Calculated properties

According to r²SCAN, a (010)-oriented Ag1 F6 O2 S1 Sb1 surface [P2<sub>1</sub>/c] (outermost layer O (out of SO), subsurface F, F, O, S (out of SO) and 2 F, from the bulk band edges) has an IP of 8.09 eV. At the r2SCAN+rVV10 level, a (010)-oriented Ca1 Mg1 P1 Sb1 Sr1 surface [Cmc2<sub>1</sub>] (outermost layer Sr, subsurface P, from the bulk band edges) shows an IP of 2.55 eV.